DFT results

Calculations on orthorhombic Y3SiN (space group Cmcm, #63) (-1% biaxial strain parallel to (001)) with PET-OMat-S (machine-learned potential) yield a strain energy of 1.646 meV atom⁻¹ and an average in-plane stress (tensile positive) of -1.236 GPa. Calculations on Ni5Cu (space group P-6m2) (+0.75% biaxial strain in the (0001) plane) with DFT (LDA) yield a strain energy of 1.824 meV atom⁻¹ and an average in-plane stress (tensile positive) of 3.257 GPa. Calculations on CaH2 (space group Fm-3m) (-1% biaxial strain in the (001) plane) with LAK yield a strain energy of 0.686 meV atom⁻¹ and an average in-plane stress (tensile positive) of -1.088 GPa. With PET-OMat-S (machine-learned potential), we obtain for gamma-iron disilicide ([110], [001] shear strain component = +4.5%) a strain energy of 5.260 meV atom⁻¹ and a shearing stress (τ) of 2.830 GPa. Calculations on trigonal AuPd2CuSn2 (space group P3m1, #156) (-0.5% axial strain in the [1-100] direction) with PET-OMat-S (machine-learned potential) yield a strain energy of -0.376 meV atom⁻¹ and a σ (uniaxial, tension positive) of -0.159 GPa. With DFT-PBEsol, we obtain for monoclinic BaSiP2O8 (space group C2/m, #12) (-0.8% biaxial strain parallel to (001)) a strain energy of 1.566 meV atom⁻¹ and an average in-plane stress (tensile positive) of -2.118 GPa. Calculations on CoIn2 (space group Fddd) (+0.75% uniaxial strain along [001]) with DFT-r2SCAN yield a strain energy of 0.427 meV atom⁻¹ and a σ (uniaxial, tension positive) of 1.103 GPa. Calculations on monoclinic FeCoPd4Ni5 (space group Cm, #8) (+3% biaxial strain parallel to (001)) with EAM (force field) yield a strain energy of 12.34 meV atom⁻¹ and an average in-plane stress (tensile positive) of 4.842 GPa. Calculations on Cu3Au-type PtNi3 ([110], [001] shear strain component = +1.2%) with MEAM (force field) yield a strain energy of 0.611 meV atom⁻¹ and a shearing stress (τ) of 1.365 GPa. Calculations on tetragonal ScTiPd6 (space group P4/mmm, #123) (ε_biax = +2% in the (001) plane, all other strains zero) with OFR2 yield a strain energy of 13.61 meV atom⁻¹ and an average in-plane stress (tensile positive) of 7.044 GPa. Calculations on W7Co6 (space group R-3m) (-1.2% biaxial strain in the (10-10) plane) with PET-OMAD-S (machine-learned potential) yield a strain energy of 5.963 meV atom⁻¹ and an average in-plane stress (tensile positive) of -6.358 GPa. With MACE-MPA-0 (machine-learned potential), we obtain for pyrochlore Y2Mo2O7 (-1% biaxial strain parallel to (001)) a strain energy of 2.391 meV atom⁻¹ and an average in-plane stress (tensile positive) of -3.062 GPa.